Q: What does HSE06 on r2SCAN geometries give for a Ga atom (bonded to 4 O; 3.81 Å from the defect) at interstitial H (charge -1; as H on metal; nearest metals Zn at 1.7 Å, In at 2.1 Å, Zn at 2.9 Å, In at 2.9 Å and Ga at 3.3 Å) in a-InGaZnO4 (low density, 4.75 g/cc) (remark: such values missed their lab check; a learned potential made the glass; usually not the lowest form at this charge)?
A: The ⁷¹Ga quadrupolar coupling constant C_Q is -21.7 MHz.